Calculated properties

At the TASK level, interstitial H near the Al2O3/Si(001) interface (0.2 Å into the amorphous Al2O3 from interface 1, the upper (001) face of Si against Al2O3, bonded to 1 O at charge +1, bonded to 1 Si at charge -1) (remark: one site in one model; a metastable level in HSE06; includes a wider rearrangement of the stack; its rebonding leaves an atom further out short of a bond; not converged with the cell's size; its depth differs with its charge; the same calculation in HSE06 missed its lab check) shows a transition level above valence band of Si (+1/0) of 0.46 eV.
According to DFT (r2SCAN), a vacant Si site near the boundary between Si2N2O and a Si(001) substrate (2.1 Å on the Si side of interface 2, site bonded to 4 Si atoms) (remark: one site in one model; one charge is only metastable; the same calculation in HSE06 missed its lab check) has a transition level above valence band of Si (+2/+1) of -0.35 eV, a transition level above valence band of Si (+1/0) of -0.06 eV and a transition level above valence band of Si (0/-1) of 0.87 eV.
According to HISS, an O vacancy with added H and OH near the interface of SiO2 on Si(001) (model 3) (a-SiO2 side of interface 1, d = 0.4 Å) (remark: one site in one model; one charge is only metastable; a lower structure may be missing; its depth differs with its charge; the same calculation in HSE06 missed its lab check) has a transition level above valence band of Si (+2/0) of -0.44 eV.